chromium platinum nitride (Cr3Pt2N2) (P-3m1) | r²SCAN | density ρ: 12.01 g/cc | decomposition energy ΔE_d (compound minus competing phases): 154 meV/atom | cohesive energy E_c: 5.00 eV per atom | density of states at the Fermi level: 0.48 per eV per atom
potassium scandium sulfide (K4Sc2S5) (P21/c) | r2SCAN+rVV10 | density ρ: 2.37 g/cc | decomposition energy ΔE_d (compound minus competing phases): 69 meV/atom | cohesive energy E_c: 4.27 eV per atom